Ti2CoPtSi2 (R3m) / LAK / DOS within ~0.2 eV of E_F 0.549 states/eV per atom
SrAuNi4 (P-6m2) / OFR2 / DOS within ~0.2 eV of E_F 0.888 states/eV per atom / electron spin polarization in an energy window around E_F -63.10 % / highest spin moment of any atom 0.525 μB